Simulation summary

TeSe in P2 by rVV10 -> max. Γ phonon freq. (computed cell) 178.5 cm⁻¹, mixing enthalpy (reference states: Te and Se, both in space group P3121) 8.394 meV atom⁻¹